{"formula": "PbYCuSe3", "sg": "Cmcm", "xc": "r2SCAN", "averaged effective mass of the heavier carrier type (electron or hole) [m0]": 1.05}
{"formula": "PbIn2Se4", "sg": "Cccm", "xc": "r2SCAN+rVV10", "averaged effective mass of the heavier carrier type (electron or hole) [m0]": 1.03}
{"formula": "TlTaS3", "sg": "Pnma", "xc": "r2SCAN", "averaged effective mass of the heavier carrier type (electron or hole) [m0]": 1.27}
{"formula": "chalcopyrite-type ZnGeP2", "xc": "r2SCAN", "averaged effective mass of the heavier carrier type (electron or hole) [m0]": 0.41}
{"formula": "needle-like SrHfSe3", "sg": "Pnma", "xc": "r2SCAN+rVV10", "averaged effective mass of the heavier carrier type (electron or hole) [m0]": 0.51}
{"formula": "anti-Ruddlesden-Popper Ca4Sb2O", "sg": "I4/mmm", "xc": "r2SCAN+rVV10", "averaged effective mass of the heavier carrier type (electron or hole) [m0]": 0.47}
{"formula": "Sr2GaTaO6", "sg": "I4/m", "xc": "r2SCAN+rVV10", "averaged effective mass of the heavier carrier type (electron or hole) [m0]": 1.84, "average effective mass m* of the heavier charge carrier relative to that of the lighter one": 1.20}
{"formula": "ordered ZnGe0.5Si0.5As2", "sg": "I-4", "xc": "r2SCAN+rVV10", "averaged effective mass of the heavier carrier type (electron or hole) [m0]": 0.35}
{"formula": "Ca3In2P4", "sg": "Pnnm", "xc": "r2SCAN+rVV10", "averaged effective mass of the heavier carrier type (electron or hole) [m0]": 0.41}
{"formula": "chalcopyrite CdGeP2", "xc": "r2SCAN", "averaged effective mass of the heavier carrier type (electron or hole) [m0]": 0.34}
{"formula": "LiIn2SbSe2", "sg": "I-4m2", "xc": "r2SCAN+rVV10", "averaged effective mass of the heavier carrier type (electron or hole) [m0]": 0.46}
{"formula": "Rb2NaScCl6", "sg": "Fm-3m", "xc": "r2SCAN+rVV10", "averaged effective mass of the heavier carrier type (electron or hole) [m0]": 3.90, "average effective mass m* of the heavier charge carrier relative to that of the lighter one": 1.83}
{"formula": "NaSr2SbO", "sg": "Pmma", "xc": "r2SCAN", "averaged effective mass of the heavier carrier type (electron or hole) [m0]": 0.45}
{"formula": "perovskite BaZrS3", "xc": "r2SCAN+rVV10", "averaged effective mass of the heavier carrier type (electron or hole) [m0]": 1.68}
{"formula": "ZnBeBr4", "sg": "I222", "xc": "r2SCAN+rVV10", "averaged effective mass of the heavier carrier type (electron or hole) [m0]": 1.86, "average effective mass m* of the heavier charge carrier relative to that of the lighter one": 4.14}
{"formula": "CuAl5Se8", "sg": "F-43m", "xc": "r2SCAN", "averaged effective mass of the heavier carrier type (electron or hole) [m0]": 1.13}